{"formula": "AsLa₂S", "sg": "P4/mmm, #123", "xc": "LDA", "D(E) averaged from about 0.2 eV below to about 0.2 eV above EF [states/eV per atom]": 0.376, "Fermi velocity averaged over the Fermi surface [10⁵ m/s]": 6.625}
{"formula": "Ge₂TaTi₂Zr", "sg": "P4mm, #99", "xc": "LAK", "D(E) averaged from about 0.2 eV below to about 0.2 eV above EF [states/eV per atom]": 0.669}
{"formula": "Ta2NbWRu2", "sg": "Cmmm", "case": "-1.5% uniaxial strain along [001]", "xc": "r2SCAN-L", "D(E) averaged from about 0.2 eV below to about 0.2 eV above EF [states/eV per atom]": 0.709}
{"formula": "Pt₂W", "sg": "Immm, #71", "xc": "SCAN+rVV10", "D(E) averaged from about 0.2 eV below to about 0.2 eV above EF [states/eV per atom]": 0.492, "Fermi velocity averaged over the Fermi surface [10⁵ m/s]": 6.346}
{"formula": "ZnLa2", "sg": "C2/c", "case": "on the lattice of MgLa2", "xc": "MS2", "D(E) averaged from about 0.2 eV below to about 0.2 eV above EF [states/eV per atom]": 1.211}
{"formula": "AlSi₂SrZn₂", "sg": "P-3m1, #164", "xc": "BEEF-vdW", "D(E) averaged from about 0.2 eV below to about 0.2 eV above EF [states/eV per atom]": 0.307}
{"formula": "Nb₂TaTi", "sg": "Pmmm, #47", "xc": "PBEsol", "D(E) averaged from about 0.2 eV below to about 0.2 eV above EF [states/eV per atom]": 1.603, "Fermi velocity averaged over the Fermi surface [10⁵ m/s]": 4.063, "polycrystalline shear modulus in the Voigt-Reuss-Hill approximation [GPa]": 43.20, "modulus of elasticity (Hill average) [GPa]": 119.5, "directionally averaged bare plasma frequency [eV]": 7.521, "direction-averaged ρλ [10⁻¹⁶ Ω m²]": 4.493}
{"formula": "GaMnV", "sg": "I4mm, #107", "case": "+1.5% uniaxial strain along [001]", "xc": "HSE06", "D(E) averaged from about 0.2 eV below to about 0.2 eV above EF [states/eV per atom]": 0.550, "Fermi velocity averaged over the Fermi surface [10⁵ m/s]": 4.259, "E_strain [meV atom⁻¹]": 1.653, "axial stress under uniaxial loading (tensile positive) [GPa]": 2.530}
{"formula": "AuCu₃Zn₄", "sg": "P4/mmm, #123", "case": "+4.5% shear strain between [100] and [001]", "xc": "r2SCAN", "D(E) averaged from about 0.2 eV below to about 0.2 eV above EF [states/eV per atom]": 0.244, "E_strain [meV atom⁻¹]": 7.403, "shear stress τ [GPa]": 3.782}
{"formula": "Fe₂W", "sg": "Fd-3m, #227", "xc": "r2SCAN+rVV10", "D(E) averaged from about 0.2 eV below to about 0.2 eV above EF [states/eV per atom]": 0.976, "spin polarization near EF [%]": 2.41, "max. atomic spin moment ms [μ_B]": 2.462}
{"formula": "Ge₃NiPd₂Ti₃", "sg": "Amm2, #38", "case": "+4.5% uniaxial strain along [100]", "xc": "mBEEF", "D(E) averaged from about 0.2 eV below to about 0.2 eV above EF [states/eV per atom]": 0.557, "E_strain [meV atom⁻¹]": 14.98, "axial stress under uniaxial loading (tensile positive) [GPa]": 7.072}
{"formula": "In₂Pt", "sg": "Fm-3m, #225", "case": "+0.75% uniaxial strain along [110]", "xc": "HSE06", "D(E) averaged from about 0.2 eV below to about 0.2 eV above EF [states/eV per atom]": 0.331, "Fermi velocity averaged over the Fermi surface [10⁵ m/s]": 13.17, "E_strain [meV atom⁻¹]": 0.391, "axial stress under uniaxial loading (tensile positive) [GPa]": 0.863}
{"formula": "LaSn", "sg": "Cmcm", "xc": "HSE06", "D(E) averaged from about 0.2 eV below to about 0.2 eV above EF [states/eV per atom]": 0.577, "Fermi velocity averaged over the Fermi surface [10⁵ m/s]": 4.284}
{"formula": "Cu3Pt", "sg": "Pmm2", "xc": "LDA", "D(E) averaged from about 0.2 eV below to about 0.2 eV above EF [states/eV per atom]": 0.325, "Fermi velocity averaged over the Fermi surface [10⁵ m/s]": 6.496}
{"formula": "MoSiB4", "sg": "P6/mmm", "case": "on the lattice of MoAlB4", "xc": "OFR2", "D(E) averaged from about 0.2 eV below to about 0.2 eV above EF [states/eV per atom]": 0.480}
{"formula": "C₄V₃W", "sg": "P-6m2, #187", "xc": "AM05", "D(E) averaged from about 0.2 eV below to about 0.2 eV above EF [states/eV per atom]": 0.908}
{"formula": "TiAgCo4", "sg": "F-43m", "xc": "rev-vdW-DF2", "remark": "doubtful", "D(E) averaged from about 0.2 eV below to about 0.2 eV above EF [states/eV per atom]": 1.382, "spin polarization near EF [%]": -69.77, "max. atomic spin moment ms [μ_B]": 1.338}
{"formula": "PdAgZn2", "sg": "Fm-3m", "xc": "PBEsol", "D(E) averaged from about 0.2 eV below to about 0.2 eV above EF [states/eV per atom]": 0.308, "Fermi velocity averaged over the Fermi surface [10⁵ m/s]": 11.45, "polycrystalline shear modulus in the Voigt-Reuss-Hill approximation [GPa]": 29.72, "modulus of elasticity (Hill average) [GPa]": 83.27, "stiffness matrix element C11 [GPa]": 147.3, "stiffness matrix element C12 [GPa]": 137.1}
{"formula": "CuNiScY", "sg": "F-43m, #216", "case": "on the lattice of YScIrNi", "xc": "SCAN", "D(E) averaged from about 0.2 eV below to about 0.2 eV above EF [states/eV per atom]": 0.691, "Fermi velocity averaged over the Fermi surface [10⁵ m/s]": 4.962, "max. atomic spin moment ms [μ_B]": 0.000}
{"formula": "InNbTa", "sg": "I4mm, #107", "xc": "r2SCAN", "D(E) averaged from about 0.2 eV below to about 0.2 eV above EF [states/eV per atom]": 0.673, "Fermi velocity averaged over the Fermi surface [10⁵ m/s]": 4.049, "directionally averaged bare plasma frequency [eV]": 4.271, "free-carrier plasma energy in the ab plane [eV]": 4.938, "direction-averaged ρλ [10⁻¹⁶ Ω m²]": 12.72, "in-plane ρλ product [10⁻¹⁶ Ω m²]": 9.458}
{"formula": "HfSe₂Te₂Zr", "sg": "P-3m1, #164", "case": "+1% biaxial strain in the (0001) plane, other dimensions held", "xc": "HSE12", "D(E) averaged from about 0.2 eV below to about 0.2 eV above EF [states/eV per atom]": 0.124}
{"formula": "B₂In₃P₂Sb₃", "sg": "R3m, #160", "xc": "r2SCAN", "D(E) averaged from about 0.2 eV below to about 0.2 eV above EF [states/eV per atom]": 0.162}
{"formula": "Sc4PS4", "sg": "I4/m", "xc": "LDA", "D(E) averaged from about 0.2 eV below to about 0.2 eV above EF [states/eV per atom]": 0.290}
{"formula": "Ga₂Ta₃Zr", "sg": "Fmm2, #42", "xc": "r2SCAN+SOC", "D(E) averaged from about 0.2 eV below to about 0.2 eV above EF [states/eV per atom]": 0.487}
{"formula": "beta-CuPd", "xc": "PBEsol+SOC", "D(E) averaged from about 0.2 eV below to about 0.2 eV above EF [states/eV per atom]": 0.975, "Fermi velocity averaged over the Fermi surface [10⁵ m/s]": 3.033}
{"formula": "MgLiTe2", "sg": "Amm2", "xc": "r2SCAN", "D(E) averaged from about 0.2 eV below to about 0.2 eV above EF [states/eV per atom]": 0.449, "Fermi velocity averaged over the Fermi surface [10⁵ m/s]": 6.177, "directionally averaged bare plasma frequency [eV]": 4.143, "direction-averaged ρλ [10⁻¹⁶ Ω m²]": 19.04}
{"formula": "GaMg", "sg": "P-6m2, #187", "xc": "HSE06", "D(E) averaged from about 0.2 eV below to about 0.2 eV above EF [states/eV per atom]": 0.313, "Fermi velocity averaged over the Fermi surface [10⁵ m/s]": 13.70}
{"formula": "L12 PdPt₃", "case": "on the lattice of Pt3Ag", "xc": "r2SCAN+SOC", "D(E) averaged from about 0.2 eV below to about 0.2 eV above EF [states/eV per atom]": 1.554}
{"formula": "LaNiO2", "sg": "P4/mmm", "case": "-2.4% biaxial strain in the (001) plane", "xc": "LDA+U", "D(E) averaged from about 0.2 eV below to about 0.2 eV above EF [states/eV per atom]": 0.124, "spin polarization near EF [%]": 34.76, "max. atomic spin moment ms [μ_B]": 0.832}
{"formula": "Au₂CaGa₂Sc", "sg": "P-3m1, #164", "xc": "PBEsol", "D(E) averaged from about 0.2 eV below to about 0.2 eV above EF [states/eV per atom]": 0.401, "polycrystalline shear modulus in the Voigt-Reuss-Hill approximation [GPa]": 44.94, "modulus of elasticity (Hill average) [GPa]": 113.2, "stiffness matrix element C11 [GPa]": 197.4, "stiffness matrix element C12 [GPa]": 77.91, "stiffness matrix element C13 [GPa]": 34.16}
{"formula": "HfRuSi₂V", "sg": "I-4m2, #119", "xc": "r2SCAN", "D(E) averaged from about 0.2 eV below to about 0.2 eV above EF [states/eV per atom]": 0.644, "spin polarization near EF [%]": 74.00, "max. atomic spin moment ms [μ_B]": 1.478}
{"formula": "AgBa₂CaSr", "sg": "P4/mmm, #123", "xc": "PBEsol", "D(E) averaged from about 0.2 eV below to about 0.2 eV above EF [states/eV per atom]": 0.933, "polycrystalline shear modulus in the Voigt-Reuss-Hill approximation [GPa]": 8.34, "modulus of elasticity (Hill average) [GPa]": 21.43, "stiffness matrix element C11 [GPa]": 31.77, "stiffness matrix element C12 [GPa]": 6.76, "stiffness matrix element C13 [GPa]": 10.38}